First-principles data

Crystal & Space group & Case & Theory & Remark & Result & measured \\
\hline
NbAuAl & I4mm & - & WC & - & electronic DOS in a window of about ±0.2 eV centered on the Fermi energy 0.585 states/eV per atom; mean carrier speed at the Fermi energy 3.681 10⁵ m/s & - \\
Cs2TeOF4 & Cmcm, #63 & Se_Te defect, 1-in-4 replacement & HSE06 & - & calculated widest band gap in the vicinity of the Fermi level 6.659 eV; calculated highest occupied to lowest unoccupied eigenvalue gap 6.659 eV & - \\
intermetallic LaYAgCu(110) surface & F-43m, #216 & film thickness 10.2 Å & PBEsol & - & E_surf 0.94 J/m² & - \\
intermetallic La5RuSn2(010) surface & Pbam, #55 & film thickness 6.2 Å & r2SCAN+D3(BJ)+SOC & - & vacuum work function 2.80 eV & - \\
CdZn3S3Se & Pmm2, #25 & V_S^× defect (site 2 of 3), pure-element reservoirs, 32-atom supercell & r²SCAN & - & ΔE_f 3.10 eV & - \\
intermetallic BaAuAl6 & P4/mmm, #123 & Ba_Al^× defect (5-fold site), pure-element reservoirs, 32-atom supercell & r2SCAN+SOC & - & ΔE_f 1.74 eV & - \\
intermetallic CaScBi2 & R-3m, #166 & - & r²SCAN & - & electronic DOS in a window of about ±0.2 eV centered on the Fermi energy 0.476 states/eV per atom; mean carrier speed at the Fermi energy 4.729 10⁵ m/s & - \\
In2Ga3P4As & Imm2, #44 & - & MACE-MPA-0 (machine-learned potential) & - & formation energy -0.32 eV atom⁻¹ & - \\
CoPtSe4 & - & sheet & r2SCAN+rVV10 & - & vacuum work function 5.79 eV & - \\
CuAl5 & Pmmm & - & MACE-MPA-0 (machine-learned potential) & - & formation energy -0.02 eV atom⁻¹ & - \\
W2MoGe2Si4 & I4mm & (110) surface, 6.9 Å film & r2SCAN+SOC & - & electronic DOS in a window of about ±0.2 eV centered on the Fermi energy 0.682 states/eV per atom & - \\
intermetallic ScAu5(10-10) surface & P-62m, #189 & film thickness 4.3 Å & WC & - & calculated energy gap 0.00 eV & - \\
CuBC4N4 & P-43m & Zn substituting for N, 1 in 16 & PBEsol & - & net magnetic moment of the simulation cell (spin only) 1 μB; maximum local spin moment 0.667 μB & - \\
MgPt4Zn2Ge (magnesium platinum zinc germanide) & P4/mmm, #123 & Ni_Zn defect (next to 4 Ge and 8 Pt), with 25% nickel & vdW-DF-cx & - & electronic DOS in a window of about ±0.4 eV centered on the Fermi energy 0.372 states/eV per atom; net magnetic moment of the simulation cell (spin only) 0.000 μB; maximum local spin moment 0.000 μB & - \\
HfZrS3Se & C2/m, #12 & - & r2SCAN+rVV10 & doubtful: it includes the strain energy of another functional's geometry & formation energy -1.80 eV atom⁻¹ & - \\
Pb5SnTe6 & C2/m & (010) surface, 20.4 Å film & HSE06 & - & calculated energy gap 0.81 eV & - \\
ZrMoSeTe3 & P3m1, #156 & P_Te defect (site 3 of 3), 1-in-12 replacement & HSE06 & - & electronic DOS in a window of about ±0.4 eV centered on the Fermi energy 0.228 states/eV per atom & - \\
intermetallic Pt3Li & R-3m, #166 & - & r²SCAN & - & a 5.442 Å; unit cell dimension c 6.679 Å; D_calc 17.22 g cm⁻³; ⟨d_NN⟩ 2.721 Å; mean Li–neighbor distance (12 nearest neighbors) 2.723 Å & - \\
HfZr9Ga6O2 (hafnium zirconium gallium oxide) & Amm2, #38 & short dopant–dopant distance & r2SCAN+SOC & doubtful: it includes the strain energy of another functional's geometry & pair interaction energy (negative = attractive) -0.003 eV & - \\
CsNiBr3 (cesium nickel bromide) & P63/mmc, #194 & V_Ni^× defect, pure-element reservoirs, 30-atom supercell & PET-OMat-S (machine-learned potential) & - & ΔE_f 1.34 eV & - \\
CdZn2SSe2 & I-4m2 & - & PET-MAD-S 1.6+D3(BJ) (machine-learned potential) & - & single-crystal elastic constant C44 30.79 GPa; isotropic Poisson ratio (VRH) 0.332; polycrystalline longitudinal sound velocity 4.262 km/s; polycrystalline shear wave velocity 2.139 km/s; elastic Debye temperature θ_D 250.9 K & - \\
In2Ga2S5Se(100) surface & C2, #5 & film thickness 13.9 Å & HSE06 & doubtful: the cells may differ in a second way, such as a distortion that only some of them made, so their differences needn't come from the stated change & calculated minimum direct band gap 1.877 eV & - \\
intermetallic CrAu8 & I4/mmm, #139 & - & PET-OMat-S (machine-learned potential) & - & bulk modulus K 126 GPa & - \\
intermetallic UIrSn & P-62m, #189 & - & PBEsol & - & a 7.259 Å; unit cell dimension c 4.025 Å & a = 7.375, c = 4.01 Å (Fe2P type, X-ray diffraction) \\